Calculated properties

When a calcium dopant on a hafnium site paired with a sulfur dopant on an oxygen site in monoclinic HfO2 (net charge +2, oxygen site of coordination number 3, defect symmetry C1) is calculated with r2SCAN meta-GGA, the mean separation of the defect's sulfur atom from 2 neighbouring oxygen atoms is 1.648 Å and the net integrated spin magnetization is 0 Bohr magnetons.